Calculated properties

PbSe4Sr3 (Pm-3m) by r2SCAN+rVV10 -> bulk modulus 48 GPa
AuMo2Ti (P4_2/mmc) by r²SCAN -> bulk modulus 218 GPa
MgNi2O4 (Imma) by r2SCANh -> formation energy -1.73 eV per atom
AlN4PSr2 (I-4) by HSE06 -> formation energy -1.09 eV per atom
pyrite-type magnesium ditelluride by r2SCAN+rVV10 -> net magnetic moment 0.00 μB per atom
CsGaAl2As2Te2 (I-4m2) by HSE06+D3 -> formation energy -0.68 eV per atom
Ge2H2Si5(001) slab (Cm) by r2SCAN+D4 -> surface energy 0.03 J/m²
Hf2N6Pb2Sc5 (P6_3/mmc) by r²SCAN -> calculated band gap 0.00 eV
Sc3O (P63/mcm) by r²SCAN -> formation energy -1.57 eV per atom
Cu6Cd6Al5GeS18 (Pm) by HSEsol -> calculated band gap 0.71 eV
CCoNp (P4_2/mmc) by r²SCAN -> bulk modulus 114 GPa
ordered CuAl5Te0.25S7.75 (P1) by r2SCAN+rVV10 -> net magnetic moment 0.00 μB per atom
UPt7Ag2 (C2/m) by r²SCAN -> volume 16.6 Å³ per atom
ordered Zr1.5Ti3.5Si3 (P-62m) by r²SCAN -> largest atomic moment 0.26 μB, magnetisation 0.00 T, size of the spin polarisation at Fermi level 0.00 %, lead of parallel spins over the best other order -4 meV per magnetic atom
Ba11BiCu6O36W6 (P1) by r2SCAN+U (remark: the magnetic order is undecided) -> largest atomic moment 0.64 μB, magnetisation 0.07 T, size of the spin polarisation at Fermi level 100 %, lead of parallel spins over the best other order 2 meV per magnetic atom
ThZr2N4 (Pnma) by HSE06 -> calculated band gap 1.19 eV